Calculated properties

Within r2SCAN+U, WMnSr2O6 [#14] is found to have a mean Bader charge (Sr) of 1.64 e, a mean Bader charge (Mn) of 1.57 e, a mean Bader charge (W) of 3.17 e and a mean Bader charge (O) of -1.34 e.

PaCs2I5Cl [#107] was studied in r2SCAN+rVV10, where its mean Bader charge (Cs) equals 0.85 e, its mean Bader charge (Pa) equals 2.16 e, its mean Bader charge (I) equals -0.63 e and its mean Bader charge (Cl) equals -0.70 e.

CoNbAs [#62] was studied in r2SCAN, where its mean Bader charge (Nb) equals 1.13 e, its mean Bader charge (Co) equals -0.15 e and its mean Bader charge (As) equals -0.98 e.

Tl2PdBr3F [Amm2] was studied in r2SCAN+rVV10, where its mean Bader charge (Tl) equals 0.74 e, its mean Bader charge (Pd) equals 0.57 e, its mean Bader charge (Br) equals -0.44 e and its mean Bader charge (F) equals -0.73 e.

Within r2SCAN, Zn2Au8Si [#71] is found to have a mean Bader charge (Au) of -0.32 e, a mean Bader charge (Zn) of 0.71 e and a mean Bader charge (Si) of 1.11 e.

SnCu2RbF8 [#2] was studied in r2SCAN+U, where its mean Bader charge (Rb) equals 0.92 e, its mean Bader charge (Cu) equals 1.13 e, its mean Bader charge (Sn) equals 2.83 e and its mean Bader charge (F) equals -0.75 e.

Within r2SCAN+U, CuLi4TeO6 [#5] is found to have a mean Bader charge (Li) of 0.90 e, a mean Bader charge (Cu) of 1.19 e, a mean Bader charge (Te) of 3.39 e and a mean Bader charge (O) of -1.37 e.

Cs2U3O14Te2 [#2] was studied in r2SCAN, where its mean Bader charge (Cs) equals 0.91 e, its mean Bader charge (U) equals 3.05 e, its mean Bader charge (Te) equals 2.37 e and its mean Bader charge (O) equals -1.12 e.

Ba3Ga10GeO20 [C2/m] was studied in r2SCAN, where its mean Bader charge (Ba) equals 1.65 e, its mean Bader charge (Ga) equals 1.95 e, its mean Bader charge (Ge) equals 2.53 e and its mean Bader charge (O) equals -1.35 e.

Within r2SCAN, Cd2HgCs3F9 [#164] is found to have a mean Bader charge (Cs) of 0.92 e, a mean Bader charge (Hg) of 1.31 e, a mean Bader charge (Cd) of 1.50 e and a mean Bader charge (F) of -0.78 e.

Sn2Co3Hf2 [#160] was studied in r2SCAN, where its mean Bader charge (Hf) equals 1.49 e, its mean Bader charge (Co) equals -0.83 e and its mean Bader charge (Sn) equals -0.25 e.

Within r2SCAN+U, CsPu3O9 [P-1] is found to have a mean Bader charge (Cs) of 0.92 e, a mean Bader charge (Pu) of 2.69 e and a mean Bader charge (O) of -1.00 e.